Simulation summary

HISS gives Au2Ba4Cu (C2/m) (remark: doubtful: the cell and its end members may not have kept one structure) a mixing enthalpy with respect to C2/m Ba4Au3 and C2/m Ba4Cu3 of -8.268 meV/atom. HSE06 predicts that a neutral Te-on-Sn antisite (next to 5 S and 1 Te) in Sn2Pt2S7Te (Cm) (24-atom cell) has a calculated width of the largest electronic gap close to E_F of 0.679 eV and a calculated ε(lowest unoccupied) − ε(highest occupied) of 0.679 eV. rVV10 gives a 2D slab of HfPt3Se8 (C2/m) (thickness 1 layer) an electron affinity χ of 4.81 eV. HSEsol gives a neutral C_i center in InNbPt6 (P4/mmm) (32-atom host supercell) a density of electronic states g(E) within roughly 0.4 eV on either side of the Fermi level of 0.472 states/eV per atom. PBEsol predicts that BaIn4O8Sr (Pm) has a direction-averaged hole mass m_h (harmonic mean) of 1.447 m₀, a median photon energy of the optical transitions of 7.761 eV and a mixing enthalpy with respect to P21/m BaIn2O4 and P21/m SrIn2O4 of 5.074 meV/atom. HSE06 predicts that Na substituting for Ge (site 1 of 3) in CaGe2O5 (P-1) (1 in 8) has a substitutional energy of 6.82 eV. r2SCAN predicts that an In_Ti center in Br6Rb2Ti (Fm-3m) (site fraction 1/4) (remark: doubtful: the moment doesn't fit the electron count, so bands are partly filled on this k-mesh) has a total spin moment per cell of 0.501 μB and a highest spin magnetic moment among all atomic sites of 0.041 μB. PET-MAD-S 1.6 (machine-learned potential) gives NbMoN2 (P-31m) a v_t (polycrystal) of 4.596 km s⁻¹ and a Debye temperature from elastic constants of 695.0 K. r2SCAN predicts that an In_Cu center (4-fold site) in paramelaconite (Cu4O3) (site fraction 1/16) has an a of 5.889 Å, a lattice parameter c of 9.929 Å, a mean dopant–neighbour distance over the 4 closest atoms of 2.109 Å and a change in cell volume per atom of 3.826 %. HSE06 predicts that a Mg_Na center in CsHNaP (P3m1) (site fraction 1/9) has a calculated width of the largest electronic gap close to E_F of 0.967 eV, a calculated ε(lowest unoccupied) − ε(highest occupied) of 0.146 eV and a total spin moment per cell of 1 μB. r2SCAN gives CdCu3Ti8 (C2/m) a ΔH_f of -0.08 eV atom⁻¹. r2SCAN predicts that a neutral Ga vacancy (8-fold site) in Sc5PdGa4 (P4/mmm) (40-atom cell, from the pure elements) has an energy of formation of 1.23 eV.